First-principles data

r2SCAN run on SrCaSb4 in P-1, +0.5% biaxial strain in the (001) plane (remark: doubtful) finished: density of states within about 0.4 eV of the Fermi level = 0.262 states/eV per atom
r2SCAN run on Rh3Pd3Zn3In2Ga in Cmm2 finished: density of states within about 0.4 eV of the Fermi level = 0.337 states/eV per atom, highest zone-centre vibration of the computed cell = 221.5 cm⁻¹
r2SCAN+SOC run on InHfIr2 in I4/mmm finished: density of states within about 0.4 eV of the Fermi level = 0.237 states/eV per atom
r2SCAN run on RhPt5 in P2/m finished: density of states within about 0.4 eV of the Fermi level = 1.510 states/eV per atom
r2SCAN run on Ti6Nb4CoPd in I4/mmm, +1% biaxial strain in the (110) plane finished: density of states within about 0.4 eV of the Fermi level = 1.252 states/eV per atom, energy relative to the unstrained cell = 0.998 meV/atom, mean in-plane stress, positive in tension = 0.981 GPa
HSE06 run on TiIrPt2 in P4/mmm finished: density of states within about 0.4 eV of the Fermi level = 0.412 states/eV per atom
PBEsol run on Hf3Zn2CdGa6 in C2/m finished: density of states within about 0.4 eV of the Fermi level = 0.291 states/eV per atom, shear modulus (Hill average) = 63.98 GPa, Young's modulus (Hill average) = 161.2 GPa, highest zone-centre vibration of the computed cell = 214.3 cm⁻¹, energy of mixing from HfZnGa2 and HfCdGa2 in the P4/mmm structure = 9.113 meV/atom, Poisson's ratio (Hill average) = 0.260
PBEsol+SOC run on hexagonal NbB2 finished: density of states within about 0.4 eV of the Fermi level = 0.347 states/eV per atom
LDA run on CdPbS2 in P4/mmm finished: density of states within about 0.4 eV of the Fermi level = 0.163 states/eV per atom, highest zone-centre vibration of the computed cell = 191.9 cm⁻¹
PBEsol run on CrO2 in Pa-3 finished: density of states within about 0.4 eV of the Fermi level = 0.277 states/eV per atom, spin polarisation near the Fermi level = 98.76 %, largest spin moment on one atom = 1.931 μB
LDA run on CoNiCu4 in P2/m finished: density of states within about 0.4 eV of the Fermi level = 0.809 states/eV per atom, spin polarisation near the Fermi level = -41.73 %, largest spin moment on one atom = 1.332 μB
HSE06 run on Sn7Ge6Pb3 in Pm finished: density of states within about 0.4 eV of the Fermi level = 0.066 states/eV per atom
r2SCAN+SOC run on Nb2Pt3Zn in P4/mmm finished: density of states within about 0.4 eV of the Fermi level = 0.441 states/eV per atom
MS-PBEl run on TaNb3Cr8 in P-4m2 finished: density of states within about 0.4 eV of the Fermi level = 1.014 states/eV per atom, energy of mixing from TaCr2 and NbCr2 in the Fd-3m structure = -0.330 meV/atom
r2SCAN+rVV10 run on LiCa2La3Co3Cu3 in C2 finished: density of states within about 0.4 eV of the Fermi level = 0.656 states/eV per atom, energy of mixing from CaLaCoCu and LiLaCoCu in the Amm2 structure = 10.89 meV/atom
LDA run on CaMgInZn2 in F222 finished: density of states within about 0.4 eV of the Fermi level = 0.464 states/eV per atom, energy of mixing from CaMg2Zn2 and CaIn2Zn2 in the I4/mmm structure = -41.00 meV/atom
r2SCAN-L run on LaRh2PtB in P4/mmm finished: density of states within about 0.4 eV of the Fermi level = 0.242 states/eV per atom
PBEsol run on La6Te4SO in C2/m, at 2 GPa finished: density of states within about 0.4 eV of the Fermi level = 0.568 states/eV per atom
LDA run on Au3O2 in R-3m finished: density of states within about 0.4 eV of the Fermi level = 0.400 states/eV per atom
rVV10 run on WTlOI4 in C2/m finished: density of states within about 0.4 eV of the Fermi level = 0.535 states/eV per atom, shear modulus (Hill average) = 17.55 GPa, Young's modulus (Hill average) = 44.15 GPa, highest zone-centre vibration of the computed cell = 409.1 cm⁻¹, Poisson's ratio (Hill average) = 0.258
r2SCAN run on ordered Sn0.5Ge0.5 in Cm finished: density of states within about 0.4 eV of the Fermi level = 0.036 states/eV per atom
LDA run on WIn2PO8 in Cmmm finished: density of states within about 0.4 eV of the Fermi level = 0.203 states/eV per atom
rMS-RPBEl run on Zr4Ta4SiGe3 in Amm2 finished: density of states within about 0.4 eV of the Fermi level = 0.495 states/eV per atom
r2SCAN+SOC run on AgAu2Cu9 in P-3m1 finished: density of states within about 0.4 eV of the Fermi level = 0.259 states/eV per atom
WC run on ordered Ba2Sb0.5As0.5 in Cmcm finished: density of states within about 0.4 eV of the Fermi level = 0.576 states/eV per atom
LDA run on Y2ZnIn in I4/mmm finished: density of states within about 0.4 eV of the Fermi level = 0.701 states/eV per atom
HSE06 run on Y2Co2SiGe in Imma finished: density of states within about 0.4 eV of the Fermi level = 0.308 states/eV per atom, shear modulus (Hill average) = 67.84 GPa, Young's modulus (Hill average) = 164.7 GPa, highest zone-centre vibration of the computed cell = 371.0 cm⁻¹, Poisson's ratio (Hill average) = 0.214, longitudinal speed of sound in a polycrystal = 5.487 km/s
HSE06 run on BaSr3Ag4In4 in Pm finished: density of states within about 0.4 eV of the Fermi level = 0.470 states/eV per atom
HSEsol+SOC run on AgPt in P4/mmm, 3 + 3 superlattice finished: density of states within about 0.4 eV of the Fermi level = 0.572 states/eV per atom
SCAN run on TiCuAg in P63/mmc finished: density of states within about 0.4 eV of the Fermi level = 0.688 states/eV per atom
r2SCAN+rVV10 run on AuCu in Pmma finished: density of states within about 0.4 eV of the Fermi level = 0.305 states/eV per atom
r2SCAN run on Ni3AgAu2In6 in R-3, (0001) biaxial strain, ε = +4.5% finished: density of states within about 0.4 eV of the Fermi level = 0.471 states/eV per atom, energy relative to the unstrained cell = 34.64 meV/atom, mean in-plane stress, positive in tension = 5.697 GPa